Simulation summary

EuMnO₄Sr in I4mm by r²SCANh -> E_form -2.81 eV per atom
C₂₇PdSi₂₆ in F-43m by r2SCAN -> E_form -0.20 eV per atom
K₂Si in R-3m by r²SCAN+rVV10 -> E_form 0.05 eV per atom
Na₂O₇Sn₃ in Pnma by r2SCAN -> E_form -1.85 eV per atom
Ba₂O₆TeZn in R-3m by r2SCAN -> E_form -2.21 eV per atom
B₆CrLaO₁₈Sr₆ in R-3 by HSE06 -> E_form -2.93 eV per atom
Be₁₅CrO₁₆ in Cm by r2SCAN -> E_form -2.82 eV per atom
BeHo₅S₄ in I4/m by r²SCAN+rVV10 -> E_form -1.88 eV per atom
AgCd2AlSe4 in I-42m by r²SCAN+rVV10 -> E_form -0.72 eV per atom
Ag₂Al₃Sr in P6/mmm by r2SCAN -> E_form -0.30 eV per atom
LuAlSi in Cmcm by r2SCAN -> E_form -0.62 eV per atom
GeLa₂Se in P4/mmm by r²SCAN+rVV10 -> E_form -1.69 eV per atom
AgBi₂ in P31m by r²SCAN+D4 -> E_form 0.16 eV per atom
O₅SrV₂ in Pmmn by r²SCAN+rVV10 -> E_form -2.97 eV per atom
BaO₆Pt₂ in P-31m by r2SCAN -> E_form -1.15 eV per atom
In2W3O12 in Pbcn by r2SCAN -> E_form -2.17 eV per atom
YSb24As7S48 in Cm by r²SCAN+D4 -> E_form -0.33 eV per atom
As₃Nd₄S in I4/mmm by r²SCAN+rVV10 -> E_form -1.97 eV per atom
Cr₂Cu₅O₁₀ in P-1 by r²SCAN+U -> E_form -1.16 eV per atom
NbO₄Rh in I4₁md by r2SCAN -> E_form -2.08 eV per atom
Hf₇Mg₁₆O₃₂Tc in C2/m by r2SCAN -> E_form -3.12 eV per atom
CuGa₂In₂PSb₂Te₂ in I-4m2 by r²SCAN+rVV10 -> E_form -0.25 eV per atom
Ca₃GaN₃ in P6₃/m by r²SCAN+rVV10 -> E_form -1.02 eV per atom
Ag₅CdMg₄ in P4/mmm by r2SCAN -> E_form -0.19 eV per atom